formula; system; theory; highest occupied orbital energy (1.4 Å apart) [eV]; highest occupied orbital energy (1.5 Å apart) [eV]; highest occupied orbital energy (1.6 Å apart) [eV]; highest occupied orbital energy (1.8 Å apart) [eV]; highest occupied orbital energy (2 Å apart) [eV]; highest occupied orbital energy (2.2 Å apart) [eV]
isolated neutral Y–W diatomic system; most stable electronic state found; scalar-relativistic r²SCAN; -3.70; -3.13; -2.75; -3.42; -3.66; -3.54